Computed values

Crystal	Case	Method	Remark	Result
hydrogenated a-SiC containing 42 atom % H (Si40C44H60 supercell)	reaction Si-CH3 + HF → Si-F + CH4 of one molecule with one Si-CH3 bond, at one 1.89 Å bond picked for a low product, with the attacked Si bonded to 4 C, and the leaving C to 3 H and 1 Si at angles of 104°, 109° and 122° to the bond, with the molecule beside it, before it reacts	r2SCAN+rVV10	the glass is a bond-switching model	d(Si–C) between the attacked and leaving atoms 1.89 angstrom; d(Si–F) between the attacked atom and the F from the molecule 4.81 angstrom; F(molecule)–H(transferred) distance 0.96 angstrom; interatomic distance between the departing C and the migrating H 3.39 angstrom
hydrogenated amorphous silicon carbonitride (a-SiCN:H, 39 at.% H, Si36N22C28H54 cell)	reaction Si-CH3 + CH3OH → Si-OCH3 + CH4 of one molecule with one Si-CH3 bond, at one 1.86 Å bond picked for a low transition state, with the attacked Si bonded to 2 N and 2 C, and the leaving C to 3 H and 1 Si at angles of 110°, 111° and 112° to the bond, with the molecule beside it, before it reacts	r2SCAN+rVV10	the glass is a bond-switching model	d(Si–C) between the attacked and leaving atoms 1.86 angstrom; d(Si–O) between the attacked atom and the O from the molecule 5.52 angstrom; O(molecule)–H(transferred) distance 0.97 angstrom; interatomic distance between the departing C and the migrating H 5.28 angstrom
hydrogenated amorphous silicon carbonitride (a-SiCN:H, 21 at.% H, Si46N32C26H28 cell)	reaction Si-C + HF → Si-F + H-C of one molecule with one Si-C bond, at one 1.88 Å bond picked as typical, with the attacked Si bonded to 4 C, and the leaving C to 1 H and 3 Si at angles of 92°, 113° and 137° to the bond, with the molecule beside it, before it reacts	r2SCAN+rVV10	the glass is a bond-switching model	d(Si–C) between the attacked and leaving atoms 1.91 angstrom; d(Si–F) between the attacked atom and the F from the molecule 3.35 angstrom; F(molecule)–H(transferred) distance 0.95 angstrom; interatomic distance between the departing C and the migrating H 1.91 angstrom